Calculated properties

hybrid DFT (HSE06) gives tetragonal ZrNi2Al5 (100) (I4/mmm) (4.0 Å film) a work function Φ of 4.28 eV.

hybrid DFT (HSE06) predicts that tetragonal ZrPt7Si2 (100) (I4/mmm) (4.0 Å film) has a work function Φ of 4.91 eV.